Relaxed structures from a DFT study of these cases:
- tris(acetylacetonato)ruthenium adsorbed on a full inhibitor layer of bis(dimethylamino)dimethylsilane (bound by SiMe2(NMe2)2 → SiC6H17N2* + ½ H2; 1.9 per nm²) on bare Ru(0001)
- the reaction Ru(acac)3 → C15H20O6Ru* + H* (by C-H scission; Ru(acac)3 = tris(acetylacetonato)ruthenium) at a full inhibitor layer of bis(dimethylamino)dimethylsilane (bound by SiMe2(NMe2)2 → SiC6H17N2* + ½ H2; 1.9 per nm²) on bare Ru(0001)
- the reaction [C6H17N2Si]* + Ru(acac)3 → acac* + [C6H17N2Si]Ru(acac)2* (Ru(acac)3 = tris(acetylacetonato)ruthenium) at a full inhibitor layer of bis(dimethylamino)dimethylsilane (bound by SiMe2(NMe2)2 → SiC6H17N2* + ½ H2; 1.9 per nm²) on bare Ru(0001)
- the reaction Ru(acac)3 → Ru(acac)2* + acac* (Ru(acac)3 = tris(acetylacetonato)ruthenium) at a full inhibitor layer of bis(dimethylamino)dimethylsilane (bound by SiMe2(NMe2)2 → SiC6H17N2* + ½ H2; 1.9 per nm²) on bare Ru(0001)
- tris(acetylacetonato)ruthenium adsorbed on a full inhibitor layer of bis(dimethylamino)dimethylsilane (bound by SiMe2(NMe2)2 → SiC6H17N2* + ½ H2; 1.9 per nm²), less one molecule per cell, on bare Ru(0001)
- the reaction Ru(acac)3 → C15H20O6Ru* + H* (by C-H scission; Ru(acac)3 = tris(acetylacetonato)ruthenium) at a full inhibitor layer of bis(dimethylamino)dimethylsilane (bound by SiMe2(NMe2)2 → SiC6H17N2* + ½ H2; 1.9 per nm²), less one molecule per cell, on bare Ru(0001)
- the reaction Ru(acac)3 → Ru(acac)2* + acac* (Ru(acac)3 = tris(acetylacetonato)ruthenium) at a full inhibitor layer of bis(dimethylamino)dimethylsilane (bound by SiMe2(NMe2)2 → SiC6H17N2* + ½ H2; 1.9 per nm²), less one molecule per cell, on bare Ru(0001)

They can include metastable forms and reference structures, such as a clean host or a free molecule. Learned potentials proposed many of the starting structures, and made any amorphous part.

A slab (C27H55N4O6Ru101Si2), relaxed in r2SCAN+rVV10 with the first 50 atoms held:
195
Lattice="13.485 0 0 -6.7425 11.6784 0 0 0 30" pbc="T T F"
Ru 0 1.557 6
Ru 2.697 1.557 6
Ru 5.394 1.557 6
Ru 8.091 1.557 6
Ru 10.788 1.557 6
Ru -1.349 3.893 6
Ru 1.348 3.893 6
Ru 4.045 3.893 6
Ru 6.742 3.893 6
Ru 9.439 3.893 6
Ru -2.697 6.229 6
Ru 0 6.229 6
Ru 2.697 6.229 6
Ru 5.394 6.229 6
Ru 8.091 6.229 6
Ru -4.046 8.564 6
Ru -1.349 8.564 6
Ru 1.348 8.564 6
Ru 4.045 8.564 6
Ru 6.742 8.564 6
Ru -5.394 10.9 6
Ru -2.697 10.9 6
Ru 0 10.9 6
Ru 2.697 10.9 6
Ru 5.394 10.9 6
Ru 1.348 0.779 8.126
Ru 4.045 0.779 8.126
Ru 6.742 0.779 8.126
Ru 9.439 0.779 8.126
Ru 12.136 0.779 8.126
Ru 0 3.114 8.126
Ru 2.697 3.114 8.126
Ru 5.394 3.114 8.126
Ru 8.091 3.114 8.126
Ru 10.788 3.114 8.126
Ru -1.349 5.45 8.126
Ru 1.348 5.45 8.126
Ru 4.045 5.45 8.126
Ru 6.742 5.45 8.126
Ru 9.439 5.45 8.126
Ru -2.697 7.786 8.126
Ru 0 7.786 8.126
Ru 2.697 7.786 8.126
Ru 5.394 7.786 8.126
Ru 8.091 7.786 8.126
Ru -4.046 10.121 8.126
Ru -1.349 10.121 8.126
Ru 1.348 10.121 8.126
Ru 4.045 10.121 8.126
Ru 6.742 10.121 8.126
Ru 2.701 1.557 10.228
Ru 5.398 1.562 10.249
Ru 8.09 1.557 10.242
Ru 10.798 1.557 10.242
Ru -1.345 3.885 10.249
Ru 1.349 3.897 10.24
Ru -4.046 8.568 10.245
Ru 6.742 8.565 10.235
Ru -5.397 10.903 10.24
Ru 2.689 10.89 10.243
Ru 5.39 10.907 10.241
Ru -0.012 1.564 10.255
Ru 4.064 3.898 10.264
Ru 6.731 3.902 10.268
Ru 9.443 3.89 10.25
Ru -2.694 6.234 10.253
Ru -0.003 6.238 10.269
Ru 2.705 6.226 10.261
Ru 5.396 6.213 10.252
Ru 8.088 6.227 10.257
Ru -1.347 8.566 10.269
Ru 1.34 8.557 10.271
Ru 4.038 8.558 10.255
Ru -2.694 10.897 10.253
Ru 0.006 10.893 10.255
Ru 1.357 0.828 12.274
Ru 4.042 0.811 12.268
Ru 6.773 0.76 12.266
Ru 9.413 0.761 12.267
Ru 2.708 3.084 12.258
Ru 8.106 3.115 12.262
Ru 10.764 3.137 12.333
Ru -1.352 5.454 12.271
Ru 1.358 5.462 12.273
Ru 9.435 5.459 12.274
Ru 2.697 7.803 12.303
Ru 5.382 7.814 12.275
Ru 8.076 7.801 12.267
Ru -1.305 10.149 12.329
Ru 1.38 10.124 12.305
Ru 4.046 10.077 12.273
Ru 6.669 10.078 12.291
Ru 12.122 0.758 12.358
Ru 0.036 3.121 12.351
Ru 5.416 3.072 12.394
Ru 4.028 5.44 12.374
Ru 6.774 5.485 12.386
Ru -2.716 7.765 12.358
Ru -0.003 7.763 12.394
Ru -4.055 10.159 12.395
H -5.524 10.948 13.209
H 9.794 0.936 14.435
H 7.819 2.856 14.425
C -2.661 9.519 14.382
O -1.451 10.12 14.441
C 10.665 3.354 14.471
C 3.894 5.323 14.534
C -2.703 8.068 14.506
C -3.829 10.308 14.532
N 11.917 0.721 14.633
N 0.116 3.159 14.603
H 1.054 5.062 14.604
H 5.521 7.418 14.562
H 3.639 10.947 14.633
N 5.71 2.947 14.682
H 2.178 3.051 14.698
H 10.711 4.411 14.735
H -0.704 5.107 14.701
N 6.789 5.71 14.696
O -0.343 7.559 14.738
H 7.255 7.77 14.703
H 7.029 1.304 14.758
H 1.409 1.484 14.776
H 8.862 6.022 14.78
H 4.794 1.06 14.86
H 9.74 2.965 14.901
H 3.06 4.7 14.861
H 3.682 6.321 14.931
H -3.651 7.757 14.943
H 5.891 10.444 14.913
H -3.654 11.32 14.887
C 10.534 0.304 14.952
C 7.023 2.375 15.007
C 0.176 4.565 15.039
C 6.453 7.104 15.047
H -4.669 9.81 15.009
C 1.325 2.515 15.12
H 0.355 0.01 15.206
Si 12.064 2.43 15.152
Si 5.438 4.65 15.211
H 4.012 8.796 15.205
C 4.744 2.041 15.346
H 3.737 2.431 15.267
H 8.373 4.413 15.291
C 8.097 5.457 15.326
C -1.553 7.533 15.271
C 6.05 11.441 15.34
O 1.55 9.139 15.542
H 10.329 0.37 16.028
H -2.392 5.671 15.966
Ru -0.415 9.174 16.044
H 7.261 2.478 16.077
H 0.261 4.64 16.132
H 6.343 7.226 16.136
H 1.377 2.564 16.218
C 3.745 8.853 16.267
H 5.003 1.904 16.405
H 8.095 5.788 16.374
C -1.889 6.556 16.367
C 2.41 9.512 16.404
H 5.811 11.419 16.412
H 3.649 7.824 16.629
H 4.528 9.356 16.832
H -0.996 6.245 16.903
C -1.357 2.413 17.038
O -2.235 9.485 16.962
C 5.503 4.604 17.097
H -2.583 7.024 17.065
O -0.117 10.869 17.115
H 11.236 1.922 17.439
H -1.367 3.439 17.415
C 2.204 10.463 17.419
H -0.486 1.908 17.464
H 4.635 4.071 17.493
H 6.4 4.127 17.504
H 5.461 5.619 17.503
O 0.339 8.194 17.644
C 1.009 11.139 17.656
H 3.062 10.739 18.018
H 7.187 1.446 18.201
C -2.367 9.365 18.22
H -4.496 9.457 18.186
C 7.707 0.594 18.643
H -3.707 10.977 18.57
C -3.671 9.9 18.748
C -0.211 8.216 18.789
H 8.699 0.901 18.97
C -1.452 8.787 19.109
H 7.122 0.283 19.514
H 0.701 6.481 19.629
H -3.805 9.706 19.81
C 0.591 7.542 19.867
H 1.595 7.971 19.886
H -1.75 8.744 20.148
H 0.132 7.64 20.849

A slab (C27H55N4O6Ru101Si2), relaxed in r2SCAN+rVV10 with the first 50 atoms held:
195
Lattice="13.485 0 0 -6.7425 11.6784 0 0 0 30" pbc="T T F"
Ru 0 1.557 6
Ru 2.697 1.557 6
Ru 5.394 1.557 6
Ru 8.091 1.557 6
Ru 10.788 1.557 6
Ru -1.349 3.893 6
Ru 1.348 3.893 6
Ru 4.045 3.893 6
Ru 6.742 3.893 6
Ru 9.439 3.893 6
Ru -2.697 6.229 6
Ru 0 6.229 6
Ru 2.697 6.229 6
Ru 5.394 6.229 6
Ru 8.091 6.229 6
Ru -4.046 8.564 6
Ru -1.349 8.564 6
Ru 1.348 8.564 6
Ru 4.045 8.564 6
Ru 6.742 8.564 6
Ru -5.394 10.9 6
Ru -2.697 10.9 6
Ru 0 10.9 6
Ru 2.697 10.9 6
Ru 5.394 10.9 6
Ru 1.348 0.779 8.126
Ru 4.045 0.779 8.126
Ru 6.742 0.779 8.126
Ru 9.439 0.779 8.126
Ru 12.136 0.779 8.126
Ru 0 3.114 8.126
Ru 2.697 3.114 8.126
Ru 5.394 3.114 8.126
Ru 8.091 3.114 8.126
Ru 10.788 3.114 8.126
Ru -1.349 5.45 8.126
Ru 1.348 5.45 8.126
Ru 4.045 5.45 8.126
Ru 6.742 5.45 8.126
Ru 9.439 5.45 8.126
Ru -2.697 7.786 8.126
Ru 0 7.786 8.126
Ru 2.697 7.786 8.126
Ru 5.394 7.786 8.126
Ru 8.091 7.786 8.126
Ru -4.046 10.121 8.126
Ru -1.349 10.121 8.126
Ru 1.348 10.121 8.126
Ru 4.045 10.121 8.126
Ru 6.742 10.121 8.126
Ru 2.695 1.56 10.239
Ru 8.09 1.559 10.24
Ru 10.799 1.557 10.244
Ru 1.348 3.897 10.245
Ru -4.043 8.564 10.236
Ru 6.74 8.569 10.242
Ru -5.398 10.902 10.235
Ru -2.69 10.899 10.246
Ru 0.002 10.898 10.25
Ru 2.692 10.892 10.249
Ru 5.396 10.906 10.241
Ru -0.01 1.563 10.263
Ru 5.397 1.564 10.25
Ru -1.343 3.882 10.254
Ru 4.062 3.897 10.267
Ru 6.731 3.902 10.269
Ru 9.443 3.89 10.252
Ru -2.695 6.231 10.251
Ru -0.004 6.24 10.268
Ru 2.703 6.221 10.254
Ru 5.397 6.215 10.254
Ru 8.087 6.226 10.257
Ru -1.347 8.568 10.268
Ru 1.338 8.556 10.275
Ru 4.038 8.559 10.262
Ru 1.362 0.781 12.261
Ru 4.037 0.81 12.266
Ru 6.777 0.766 12.266
Ru 9.411 0.772 12.267
Ru 2.705 3.093 12.264
Ru 8.108 3.113 12.265
Ru 10.763 3.131 12.342
Ru -1.354 5.458 12.27
Ru 1.352 5.471 12.274
Ru 9.434 5.459 12.276
Ru 2.694 7.78 12.317
Ru 5.394 7.811 12.277
Ru 8.077 7.81 12.262
Ru 1.359 10.141 12.315
Ru 4.059 10.087 12.293
Ru 6.727 10.098 12.273
Ru -4.083 10.171 12.327
Ru -1.314 10.155 12.328
Ru 12.13 0.754 12.361
Ru 0.035 3.124 12.357
Ru 5.417 3.075 12.394
Ru 4.027 5.442 12.37
Ru 6.774 5.486 12.387
Ru -2.726 7.771 12.351
Ru -0.022 7.766 12.396
H 2.714 9.336 13.363
C -2.76 9.579 14.342
H 7.803 2.877 14.44
O -1.547 10.176 14.432
C 10.651 3.293 14.488
C 3.882 5.36 14.532
H 5.508 7.437 14.543
C -2.796 8.129 14.487
C -3.944 10.375 14.453
N 11.991 0.697 14.623
H 9.853 0.819 14.574
N 0.104 3.199 14.608
H 0.974 5.136 14.607
N 5.692 2.958 14.676
H 2.169 3.149 14.686
H -0.789 5.121 14.67
N 6.773 5.722 14.696
H 7.242 7.781 14.71
H 3.78 10.867 14.71
H 7.019 1.322 14.773
H 10.664 4.346 14.774
H 8.847 6.025 14.785
O -0.437 7.616 14.761
H -3.766 11.38 14.829
H 4.804 1.057 14.87
H 1.44 1.568 14.863
H 9.735 2.867 14.904
H 3.031 4.767 14.868
H 3.701 6.367 14.926
H -3.751 7.814 14.906
H -4.784 9.875 14.932
H 5.987 10.425 14.858
H -6.256 11.667 14.922
C 10.651 0.222 15.037
C 7.005 2.393 15.017
C 0.105 4.612 15.029
C 6.433 7.118 15.041
C 1.334 2.613 15.144
H 3.712 2.417 15.208
Si 12.082 2.408 15.156
Si 5.418 4.662 15.206
C 6.213 11.435 15.227
C 4.722 2.048 15.332
H 8.349 4.425 15.316
C 8.077 5.471 15.336
C -1.657 7.593 15.27
H 3.908 8.763 15.378
O 1.445 9.165 15.644
H -2.486 5.714 15.922
H 10.529 0.266 16.125
H 7.233 2.502 16.088
H 0.165 4.702 16.122
H 6.302 7.241 16.127
Ru -0.536 9.231 16.068
H 1.396 2.725 16.237
C -2.007 6.601 16.348
H 6.14 11.437 16.324
H 4.949 1.938 16.4
H 8.072 5.817 16.379
C 3.629 8.904 16.425
C 2.288 9.573 16.501
H -1.121 6.297 16.9
H 3.532 7.909 16.872
O -2.384 9.559 16.921
C -1.318 2.385 17.042
H -2.723 7.051 17.037
H 4.406 9.455 16.955
C 5.478 4.613 17.092
O -0.265 10.929 17.141
H -1.282 3.411 17.417
H -0.461 1.85 17.457
H 11.262 1.933 17.456
H 4.602 4.09 17.483
H 6.367 4.125 17.502
H 5.446 5.627 17.499
C 2.061 10.562 17.477
O 0.165 8.27 17.701
C 0.852 11.221 17.689
H -4.693 9.547 18.039
H 2.905 10.863 18.083
H 7.04 1.545 18.184
C -2.568 9.43 18.171
H -3.905 11.05 18.49
C -3.89 9.968 18.648
C 7.521 0.688 18.661
C -0.434 8.283 18.822
H 8.501 0.982 19.032
C -1.692 8.843 19.093
H 6.887 0.399 19.503
H 0.499 6.565 19.675
H -4.076 9.756 19.699
C 0.329 7.614 19.931
H 1.312 8.083 20.019
H -2.035 8.788 20.117
H -0.189 7.669 20.886

A slab (C12H34N4Ru100Si2), relaxed in r2SCAN+rVV10 with the first 50 atoms held:
152
Lattice="13.485 0 0 -6.7425 11.6784 0 0 0 25" pbc="T T F"
Ru 0 1.557 6
Ru 2.697 1.557 6
Ru 5.394 1.557 6
Ru 8.091 1.557 6
Ru 10.788 1.557 6
Ru -1.349 3.893 6
Ru 1.348 3.893 6
Ru 4.045 3.893 6
Ru 6.742 3.893 6
Ru 9.439 3.893 6
Ru -2.697 6.229 6
Ru 0 6.229 6
Ru 2.697 6.229 6
Ru 5.394 6.229 6
Ru 8.091 6.229 6
Ru -4.046 8.564 6
Ru -1.349 8.564 6
Ru 1.348 8.564 6
Ru 4.045 8.564 6
Ru 6.742 8.564 6
Ru -5.394 10.9 6
Ru -2.697 10.9 6
Ru 0 10.9 6
Ru 2.697 10.9 6
Ru 5.394 10.9 6
Ru 1.348 0.779 8.126
Ru 4.045 0.779 8.126
Ru 6.742 0.779 8.126
Ru 9.439 0.779 8.126
Ru 12.136 0.779 8.126
Ru 0 3.114 8.126
Ru 2.697 3.114 8.126
Ru 5.394 3.114 8.126
Ru 8.091 3.114 8.126
Ru 10.788 3.114 8.126
Ru -1.349 5.45 8.126
Ru 1.348 5.45 8.126
Ru 4.045 5.45 8.126
Ru 6.742 5.45 8.126
Ru 9.439 5.45 8.126
Ru -2.697 7.786 8.126
Ru 0 7.786 8.126
Ru 2.697 7.786 8.126
Ru 5.394 7.786 8.126
Ru 8.091 7.786 8.126
Ru -4.046 10.121 8.126
Ru -1.349 10.121 8.126
Ru 1.348 10.121 8.126
Ru 4.045 10.121 8.126
Ru 6.742 10.121 8.126
Ru 2.691 1.557 10.249
Ru 8.087 1.557 10.238
Ru -4.043 8.566 10.249
Ru -1.348 8.569 10.24
Ru 1.346 8.564 10.249
Ru 6.746 8.569 10.247
Ru -5.395 10.904 10.241
Ru 2.695 10.899 10.244
Ru 5.394 10.904 10.247
Ru -0.01 1.561 10.273
Ru 5.394 1.56 10.251
Ru 10.801 1.56 10.253
Ru -1.342 3.884 10.254
Ru 1.344 3.887 10.256
Ru 4.056 3.89 10.26
Ru 6.73 3.901 10.275
Ru 9.445 3.892 10.251
Ru -2.697 6.229 10.256
Ru -0.003 6.231 10.254
Ru 2.702 6.224 10.255
Ru 5.399 6.221 10.251
Ru 8.088 6.228 10.258
Ru 4.042 8.567 10.254
Ru -2.694 10.902 10.252
Ru -0.004 10.898 10.251
Ru 6.755 0.735 12.285
Ru 1.389 0.766 12.287
Ru 4.031 0.751 12.294
Ru 9.4 0.755 12.267
Ru 2.685 3.089 12.276
Ru 8.102 3.114 12.269
Ru 10.743 3.118 12.345
Ru -1.362 5.487 12.291
Ru 1.341 5.483 12.277
Ru 4.014 5.459 12.34
Ru 9.449 5.478 12.288
Ru -2.692 7.793 12.304
Ru -0.001 7.793 12.299
Ru 2.663 7.804 12.295
Ru 5.384 7.822 12.277
Ru 8.135 7.823 12.283
Ru -4.047 10.128 12.303
Ru -1.351 10.118 12.304
Ru 1.344 10.12 12.305
Ru 4.025 10.089 12.285
Ru 6.76 10.101 12.283
Ru 12.126 0.732 12.379
Ru 0.015 3.127 12.406
Ru 5.397 3.082 12.38
Ru 6.768 5.49 12.385
C 10.442 3.059 14.478
C 3.805 5.487 14.483
H 5.494 7.522 14.498
N 12.061 0.574 14.643
H 7.627 2.819 14.588
N 5.524 3.027 14.648
H -1.284 5.072 14.615
N -0.135 3.267 14.712
N 6.713 5.761 14.667
H 7.245 7.806 14.7
H 4.106 10.517 14.708
H 0.666 0.178 14.792
H 9.935 0.351 14.775
H 4.496 1.195 14.825
H 6.736 1.316 14.833
H 9.561 2.489 14.786
H 2.918 4.94 14.803
H 0.465 5.293 14.803
H 6.369 10.443 14.818
H 3.469 2.626 14.898
H 10.329 4.07 14.879
H 8.772 6.112 14.913
H 3.668 6.509 14.855
C 6.406 7.17 15.005
H 1.441 1.896 15.069
C 6.767 2.381 15.097
C -0.385 4.675 15.106
C 4.107 11.538 15.117
C 4.423 2.219 15.214
Si 11.923 2.286 15.18
H 1.858 3.598 15.214
H 8.288 4.442 15.216
Si 5.317 4.745 15.17
C 6.461 11.479 15.171
C 7.993 5.474 15.349
C 1.087 2.86 15.424
H 6.253 7.296 16.087
H 6.905 2.469 16.185
H -0.513 4.771 16.194
H 4.099 11.467 16.214
H 4.478 2.182 16.311
H 6.466 11.472 16.27
H 7.918 5.693 16.422
H 0.933 2.832 16.511
C 11.897 2.225 17.067
C 5.342 4.71 17.056
H 10.919 1.872 17.403
H 4.427 4.245 17.43
H 5.354 5.729 17.45
H -0.831 1.579 17.517
H -1.457 3.224 17.49
H 6.189 4.179 17.496

A slab (C27H55N4O6Ru101Si2, net moment 0.2 μB), relaxed in r2SCAN+rVV10 with the first 50 atoms held:
195
Lattice="13.485 0 0 -6.7425 11.6784 0 0 0 30" pbc="T T F"
Ru 0 1.557 6
Ru 2.697 1.557 6
Ru 5.394 1.557 6
Ru 8.091 1.557 6
Ru 10.788 1.557 6
Ru -1.349 3.893 6
Ru 1.348 3.893 6
Ru 4.045 3.893 6
Ru 6.742 3.893 6
Ru 9.439 3.893 6
Ru -2.697 6.229 6
Ru 0 6.229 6
Ru 2.697 6.229 6
Ru 5.394 6.229 6
Ru 8.091 6.229 6
Ru -4.046 8.564 6
Ru -1.349 8.564 6
Ru 1.348 8.564 6
Ru 4.045 8.564 6
Ru 6.742 8.564 6
Ru -5.394 10.9 6
Ru -2.697 10.9 6
Ru 0 10.9 6
Ru 2.697 10.9 6
Ru 5.394 10.9 6
Ru 1.348 0.779 8.126
Ru 4.045 0.779 8.126
Ru 6.742 0.779 8.126
Ru 9.439 0.779 8.126
Ru 12.136 0.779 8.126
Ru 0 3.114 8.126
Ru 2.697 3.114 8.126
Ru 5.394 3.114 8.126
Ru 8.091 3.114 8.126
Ru 10.788 3.114 8.126
Ru -1.349 5.45 8.126
Ru 1.348 5.45 8.126
Ru 4.045 5.45 8.126
Ru 6.742 5.45 8.126
Ru 9.439 5.45 8.126
Ru -2.697 7.786 8.126
Ru 0 7.786 8.126
Ru 2.697 7.786 8.126
Ru 5.394 7.786 8.126
Ru 8.091 7.786 8.126
Ru -4.046 10.121 8.126
Ru -1.349 10.121 8.126
Ru 1.348 10.121 8.126
Ru 4.045 10.121 8.126
Ru 6.742 10.121 8.126
Ru 2.69 1.555 10.249
Ru 10.796 1.56 10.247
Ru 4.053 3.895 10.246
Ru -2.688 6.22 10.22
Ru -0.002 6.234 10.247
Ru 2.721 6.216 10.248
Ru 5.389 6.217 10.247
Ru 2.691 10.897 10.243
Ru 5.39 10.904 10.246
Ru -0.004 1.564 10.273
Ru 5.395 1.556 10.256
Ru 8.086 1.56 10.25
Ru -1.343 3.877 10.255
Ru 1.346 3.889 10.259
Ru 6.739 3.886 10.264
Ru 9.445 3.889 10.264
Ru 8.087 6.236 10.253
Ru -4.041 8.572 10.251
Ru -1.356 8.562 10.259
Ru 1.349 8.564 10.261
Ru 4.036 8.572 10.253
Ru 6.756 8.579 10.252
Ru -5.389 10.91 10.252
Ru -2.705 10.894 10.255
Ru -0.001 10.901 10.26
Ru 1.393 0.786 12.291
Ru 4.05 0.797 12.298
Ru 6.741 0.778 12.309
Ru 9.395 0.761 12.269
Ru 2.713 3.085 12.286
Ru 5.387 3.087 12.306
Ru 8.068 3.124 12.295
Ru 10.743 3.121 12.343
Ru 6.732 5.423 12.31
Ru 9.423 5.432 12.278
Ru -1.327 5.472 12.274
Ru 1.354 5.476 12.28
Ru -0.005 7.795 12.294
Ru 2.679 7.77 12.325
Ru 5.425 7.812 12.275
Ru 8.118 7.796 12.298
Ru -1.307 10.142 12.296
Ru 1.334 10.124 12.306
Ru 4.023 10.114 12.27
Ru 6.743 10.134 12.275
Ru 12.114 0.754 12.356
Ru 0.012 3.128 12.391
Ru 4.028 5.47 12.371
Ru -2.665 7.805 12.392
Ru -4.054 10.158 12.408
O -4.072 7.29 13.98
H 4.849 7.761 14.067
H 6.22 5.401 14.306
C 3.223 6.149 14.27
H 2.854 7.229 14.3
C -3.163 8.216 14.41
C 10.438 3.201 14.482
H -1.252 5.053 14.55
H 2.304 5.578 14.506
H 6.525 8.379 14.54
H 9.805 0.542 14.633
N 11.945 0.662 14.586
C -3.668 9.613 14.56
H 3.909 10.661 14.627
N -0.097 3.28 14.675
H 4.709 3.601 14.749
H 6.255 10.528 14.683
H 9.518 2.685 14.782
H 10.34 4.231 14.842
H 0.47 5.32 14.837
H -2.833 10.293 14.752
H 0.518 0.276 14.902
C 5.564 8.021 14.901
C 10.687 0.013 15.014
H 1.475 1.894 15.017
H 1.957 3.578 15.029
H 7.627 6.36 14.969
C -0.372 4.675 15.085
C 6.292 11.523 15.142
Si 11.912 2.364 15.162
C 6.678 5.887 15.213
C 1.166 2.887 15.335
H -1.934 6.707 15.32
H 5.05 8.821 15.431
C -2.258 7.727 15.51
H -1.378 8.368 15.593
C -4.622 9.729 15.662
C 4.667 3.368 15.819
N 5.743 6.868 15.788
H 3.986 2.513 15.933
H 6.848 5.079 15.922
O 8.031 8.827 15.898
Si 4.085 6.104 15.969
H 2.658 0.089 16.09
H 5.667 3.036 16.135
H 3.886 11.641 16.108
H -0.564 4.755 16.165
H 6.182 11.392 16.224
H 1.077 2.925 16.429
H -2.815 7.739 16.458
N 4.197 4.508 16.579
C -4.443 10.878 16.613
H 2.933 8.147 16.693
C 11.975 2.238 17.043
H 9.587 4.132 17.12
C 3.095 7.161 17.135
H -5.352 11.086 17.177
H 2.114 6.705 17.299
H -3.67 10.583 17.332
H -0.726 1.574 17.419
H 11.018 1.862 17.414
O 8.403 6.566 17.352
Ru 6.903 7.912 17.422
H -1.363 3.216 17.505
O 5.382 9.253 17.593
H -2.88 5.384 17.814
H 3.358 10.651 17.898
C 4.033 4.19 17.984
C 9.732 4.757 18.007
H 3.323 3.36 18.105
H 3.599 7.308 18.09
C 8.525 5.631 18.204
H 4.985 3.885 18.441
H 3.655 5.048 18.537
C 5.309 10.061 18.574
O 8.03 8.802 18.827
C 3.961 10.693 18.803
H 9.922 4.11 18.861
O 5.935 6.988 18.897
H 10.786 0.043 19.155
C 7.634 5.348 19.253
C 7.609 9.767 19.544
C 6.348 10.372 19.465
C 6.449 6.023 19.561
H 3.434 10.121 19.573
H 7.905 4.53 19.908
H -3.955 10.537 20.06
H 6.134 11.137 20.201
H 4.613 5.737 20.623
C -4.884 10.258 20.563
C 5.685 5.64 20.798
H 5.915 4.627 21.124
H -5.257 11.109 21.129
H -4.638 9.446 21.251
H 5.945 6.329 21.606
